| formula | symmetry | system | theory | remark | total-energy difference E − E(ordered P4/nmm) [meV atom⁻¹] |
|---|---|---|---|---|---|
| L10 PdAu | P4/mmm | - | DFT-PBE | - | -31.45 |
| Ca2SeTe | P4mm, no. 99 | ordered, space group P4mm, 33% unlike pairs | PBE+D3(BJ) | - | 3.182 |
| CNNb2 | P4/mmm, no. 123 | - | DFT-PBE | - | -0.716 |
| SnGeO2 | I4mm | - | DFT-HSE06 | doubtful: it includes the strain energy of another functional's geometry | -2.386 |
| HfCoNiSi2 | I-4m2 | - | DFT-r2SCAN | doubtful: it includes the strain energy of another functional's geometry | 30.18 |